Simulation summary

Compound, Symmetry, Functional, m*_DOS (electrons) [m_0], N_C (300 K) [per cm³], CB1–CB2 separation [eV], Hole mass [m_0], Density of states effective mass of holes [m_0], N_V (300 K) [per cm³]
pyrochlore Tl2Ge2O7, -, r2SCAN meta-GGA, 0.13, 1.2e+18, 3.04, 7.1, 16, 1.7e+21
cesium zinc borate fluoride, No. 155, r2SCAN meta-GGA, 0.53, 9.8e+18, 3.30, 2.2, 6.5, 4.2e+20